Computed values

formula	symmetry	case	functional	remark	result
CaAuBi2	P4/nmm, No. 129	-	r2SCAN-L	doubtful: it includes the strain energy of another functional's geometry	formation energy per atom -0.4 eV/atom
Ti3Ni3GeSi2	P-62m, No. 189	(10-10) surface plane, 5.3 Å slab	HSEsol	doubtful: it includes the strain energy of another functional's geometry	surface energy per unit area 3.1 J/m²
Ta2TiSiC4	P3m1	(11-20) surface, 6.5 Å film	r2SCAN+SOC	doubtful: it includes the strain energy of another functional's geometry	surface energy per unit area 2.1 J/m²
Fe2Ga2S5	P-3m1	-	r2SCAN+rVV10	not the ground state	magnetic moment per atom 0.9 μB per atom
BaPt2As2	I4/mmm	neutral Pt vacancy (4-fold site), 30-atom cell	DFT-HSE06	-	electronic density of states near the Fermi level (within about 0.4 eV) 0.267 states/eV per atom
LaCu3	P63/mmc, No. 194	-	DFT-HSE06	-	formation energy per atom -0.1 eV/atom
MgZr2	-	(10-11) thin film, ≈14 Å thick, Mg → In substitution at the outermost Mg sites	DFT-PBEsol	-	avg. NN distance rNN 3.040 Å; thickness between the outermost atoms 11.41 Å; nearest-neighbor distance between a substituted site and the rest of the film 3.151 Å
CsCuF3	I4/mcm, No. 140	-	DFT-r2SCAN	doubtful: two programs disagree under PBEsol	a 6.472 Å
In3GaAsSb3	R3m, No. 160	cadmium atom occupying an indium lattice site (CdIn) (next to 3 As and 1 Sb), 1 in every 12 substituted	DFT-r2SCAN	-	substitution energy E_sub 0.5 eV
CdZn4O5	I-4m2, No. 119	-	M06-2X	-	calculated max. energy gap near EF 5.205 eV; calculated electronic gap between occupied and empty levels 5.205 eV
YbNi4P2	P42/mnm, No. 136	(001) surface plane, 5.3 Å slab	DFT-PBEsol	-	surface energy per unit area 2.0 J/m²
NbW2MoS8	P1	Ta substituting for W (site 1 of 2), 1 in 6	DFT-PBEsol	-	electronic density of states near the Fermi level (within about 0.4 eV) 0.322 states/eV per atom
ScNbSi	P4/nmm, No. 129	-	rSCAN	doubtful: the average over energy may be far from the value at the Fermi level itself, and can even change the other way	electronic density of states near the Fermi level (within about 0.4 eV) 0.745 states/eV per atom
Zr3MnAl3Si2	P-62m, No. 189	(10-10) surface plane, 17.0 Å slab	DFT-r2SCAN	-	surface energy per unit area 1.7 J/m²
Ba6RhPd2Au	R3, No. 146	neutral palladium vacancy (VPd) (next to 6 Ba and 1 Rh), 30 atoms per supercell, pure elements as reference	DFT-r2SCAN	-	E_f 0.7 eV
MgZrNi2	Amm2, No. 38	(010) surface plane, 6.7 Å slab	DFT-HSE06	-	vacuum work function 3.6 eV
L12 Pt3In	Pm-3m	(311) surface, 4.8 Å film	DFT-HSE06	-	electronic density of states near the Fermi level (within about 0.2 eV) 0.616 states/eV per atom
Hf2PdH2	I4/mmm, No. 139	(101) surface plane, 6.1 Å slab	DFT-r2SCAN	-	vacuum work function 3.4 eV
Pt2Si	P31m, No. 157	-	DFT (LDA)	-	electronic density of states near the Fermi level (within about 0.4 eV) 0.219 states/eV per atom
Hf5Te4	I4/m, No. 87	rhenium atom occupying a hafnium lattice site (ReHf) (12-fold site), 1 in every 15 substituted	HSE12	-	electronic density of states near the Fermi level (within about 0.4 eV) 0.408 states/eV per atom
Rh2CuNiAl2	Fmm2	-	DFT-r2SCAN	-	electronic density of states near the Fermi level (within about 0.4 eV) 0.603 states/eV per atom; energy relative to the composition-weighted average of RhCuAl and RhNiAl in their Fmmm forms 21.32 meV per atom
In4Al3Sb7	Imm2, No. 44	mercury atom occupying an indium lattice site (HgIn) (site 2 of 2), 1 in every 8 substituted	DFT (LDA)	-	substitution energy E_sub 0.7 eV
Sc5CSe4	I4/m, No. 87	chlorine atom occupying a selenium lattice site (ClSe), 1 in every 12 substituted	DFT-PBEsol	-	electronic density of states near the Fermi level (within about 0.4 eV) 0.480 states/eV per atom
NiCu2In	P4/mmm	Cd substituting for In, 1 in 8	DFT-PBEsol	-	electronic density of states near the Fermi level (within about 0.4 eV) 0.439 states/eV per atom